Simulation summary

Compound & Functional & Remark & Result \\
\hline
a-Al-Si-O-N (cation ratio Al:Si = 60:40, N/(N+O) = 0.27) & r2SCAN with HSE06's shift & a learned potential made the glass & calculated Tauc optical gap 5.280 eV; refractive index n at λ = 633 nm 1.743 \\
a-LuHfAlOx (Lu:Hf:Al = 40:37:23) & r2SCAN with HSE06's shift & a learned potential made the glass & calculated Tauc optical gap 5.451 eV; refractive index n at λ = 633 nm 1.963 \\
amorphous As18P9Se52Te21 & r2SCAN with HSE06's shift & a learned potential made the glass; this method failed a lab check: Tauc gap, between like materials & calculated Tauc optical gap 1.245 eV \\
amorphous Ta53Si21Al13Ti13 oxide & r2SCAN with HSE06's shift & a learned potential made the glass & calculated Tauc optical gap 4.578 eV; refractive index n at λ = 633 nm 1.940 \\
amorphous silicon titanium oxide (Si₀.₇₅Ti₀.₂₅O₂) & r2SCAN with HSE06's shift & a learned potential made the glass & calculated Tauc optical gap 4.955 eV; refractive index n at λ = 633 nm 1.623 \\
a-TaHfOx (Ta:Hf = 71:29) & r2SCAN with HSE06's shift & a learned potential made the glass & calculated Tauc optical gap 4.695 eV; refractive index n at λ = 633 nm 2.121 \\
amorphous titanium silicon zirconium germanium oxide (Ti₀.₃Si₀.₂₄Zr₀.₂₄Ge₀.₂₂O₂) & r2SCAN with HSE06's shift & a learned potential made the glass & calculated Tauc optical gap 4.470 eV; refractive index n at λ = 633 nm 1.946 \\
a-TiAlTeOx (Ti:Al:Te = 60:16:24) & r2SCAN with HSE06's shift & a learned potential made the glass & calculated Tauc optical gap 3.721 eV; refractive index n at λ = 633 nm 2.237 \\
a-HfAlMgOx (Hf:Al:Mg = 67:23:10) & r2SCAN with HSE06's shift & a learned potential made the glass & calculated Tauc optical gap 5.645 eV; refractive index n at λ = 633 nm 1.986 \\
a-PbBiGaOx (Pb:Bi:Ga = 49:28:23) & r2SCAN with HSE06's shift & a learned potential made the glass & calculated Tauc optical gap 2.740 eV; refractive index n at λ = 633 nm 2.370 \\
a-(Zr₀.₆₄Hf₀.₃₆)O₂ & r2SCAN with HSE06's shift & a learned potential made the glass & calculated Tauc optical gap 5.037 eV; refractive index n at λ = 633 nm 2.157 \\
amorphous aluminum hafnium oxide (Hf/(Al+Hf) = 0.16) & r2SCAN with HSE06's shift & a learned potential made the glass & calculated Tauc optical gap 6.019 eV; refractive index n at λ = 633 nm 1.749 \\